Simulation summary

Calculations on a (211) slab of inverse spinel zinc orthostannate in Imma with r²SCAN yield a surface formation energy of 1.25 J/m^2.
With r²SCAN, we obtain for a (001) slab of Cu6AgGa6 in Immm a surface formation energy of 0.90 J/m^2.
Calculations on the (-111) surface of Zr3SnO8 in P1 with r²SCAN yield a surface formation energy of 1.29 J/m^2.
Calculations on a (11-23) slab of Mg3Ga2S6 in R3 with r²SCAN yield a surface formation energy of 0.55 J/m^2.
Calculations on a (111) slab of BeGeAs2 in I-42d with r2SCAN+rVV10 (remark: may be polar) yield a surface formation energy of 1.19 J/m^2.
Calculations on a (210) slab of BaY2MgO5 in Pnma with r²SCAN yield a surface formation energy of 1.29 J/m^2.
With r²SCAN, we obtain for a (01-12) slab of Fe3GaAl in R-3m (remark: perhaps lowered by a distortion) a surface formation energy of 1.68 J/m^2.
Calculations on the (211) surface of RbInTe2 in I4/mcm with r2SCAN+rVV10 yield a surface formation energy of 0.35 J/m^2.
With r²SCAN, we obtain for the (111) surface of Cu2MnTe3 in Fdd2 a surface formation energy of 0.30 J/m^2.
Calculations on a (101) slab of La2CuSb4 in P-4m2 with r2SCAN+rVV10 yield a surface formation energy of 0.90 J/m^2.
With r2SCAN+rVV10, we obtain for the (111) surface of K2GeSe3 in P-1 (remark: perhaps lowered by a distortion) a surface formation energy of 0.25 J/m^2.
Calculations on a (01-12) slab of Pr2N in P-3m1 with r²SCAN yield a surface formation energy of 0.84 J/m^2.
Calculations on a (10-11) slab of Ti4Co3 in R-3 with r²SCAN yield a surface formation energy of 2.26 J/m^2.
With r²SCAN, we obtain for the (110) surface of Y2S in P4/nmm a surface formation energy of 0.87 J/m^2.
With r²SCAN, we obtain for the (210) surface of Ta2Ge in Pnma a surface formation energy of 2.09 J/m^2.
Calculations on a (301) slab of Ta2ReB2 in P4/mbm with r²SCAN yield a surface formation energy of 3.53 J/m^2.